Calculated properties

silicon, pair made of substitutional aluminum and substitutional sulfur, charge 0, spin 1/2, about Cs symmetry, nucleus: Si with 4 Si at 2.35 to 2.36 Å, 3.66 Å from the atom with the most spin by r²SCAN on HSE06 geometries (remark: the isotropic part lacks core polarization) → isotropic ²⁹Si hyperfine parameter A_iso -19.8 MHz, anisotropic HF interaction constant b for ²⁹Si (defined by A∥ = a + 2b) -1.30 MHz